DFT results

crystal, symmetry, case, functional, remark, result
KBi4F13, "I-4, #82", "K antisite on the Bi site (KBi), in the growth that favours it most", r²SCAN with HSE06 band edges, further charges may be stable, formation energy in the -1 charge state with the Fermi level at the valence band maximum 2.93 eV; formation energy in the -2 charge state with the Fermi level at the valence band maximum 4.36 eV
Cs2TeI6 (cesium tellurium iodide), "Fm-3m, #225", "Sn replacing Te (SnTe), in equilibrium with the phases into which the crystal would decompose", r²SCAN+rVV10 with HSE06 band edges, further charges may be stable, formation energy in the 0 charge state with the Fermi level at the valence band maximum -0.02 eV; formation energy in the -1 charge state with the Fermi level at the valence band maximum 1.55 eV; formation energy in the -2 charge state with the Fermi level at the valence band maximum 3.47 eV
ordered Ba0.25Sr0.75O, "Cmmm, #65", "Tb replacing Sr (TbSr), site 2b at 0.5 0 0, in the growth that favours it most", r²SCAN with HSE06 band edges, -, formation energy in the +1 charge state with the Fermi level at the valence band maximum -3.67 eV; formation energy in the 0 charge state with the Fermi level at the valence band maximum 0.49 eV
ZnBe3Te4, "P-43m, #215", "Zn antisite on the Be site (ZnBe), in the growth that favours it most", r²SCAN with HSE06 band edges, -, formation energy in the 0 charge state with the Fermi level at the valence band maximum 0.04 eV
Tb3Cu3Sb4, "I-43d, #220", "Sb self-interstitial (Sb_i), in the growth that favours it most", r²SCAN with HSE06 band edges, further charges may be stable, formation energy in the +3 charge state with the Fermi level at the valence band maximum 3.24 eV; formation energy in the +1 charge state with the Fermi level at the valence band maximum 3.06 eV; formation energy in the 0 charge state with the Fermi level at the valence band maximum 3.63 eV
TbTaO4, C2/c, "Cl on O's site, site 8f at 0.16 0.29 0.66, in the growth that favours it most", r²SCAN with HSE06 band edges, further charges may be stable, formation energy in the +1 charge state with the Fermi level at the valence band maximum -1.66 eV; formation energy in the 0 charge state with the Fermi level at the valence band maximum 2.59 eV; formation energy in the -1 charge state with the Fermi level at the valence band maximum 7.36 eV
diamond-cubic germanium, -, "substitutional Ba atom (BaGe), in the growth that favours it most", r²SCAN with HSE06 band edges, further charges may be stable, formation energy in the 0 charge state with the Fermi level at the valence band maximum 3.90 eV; formation energy in the -1 charge state with the Fermi level at the valence band maximum 4.42 eV; formation energy in the -2 charge state with the Fermi level at the valence band maximum 5.09 eV
ordered SrSe0.2S0.8, "C2/m, #12", "Cl replacing S (ClS), site 4i at 0.4 0 0.1, in the growth that favours it most", r²SCAN+rVV10 with HSE06 band edges, further charges may be stable, formation energy in the +1 charge state with the Fermi level at the valence band maximum -3.04 eV; formation energy in the 0 charge state with the Fermi level at the valence band maximum 0.19 eV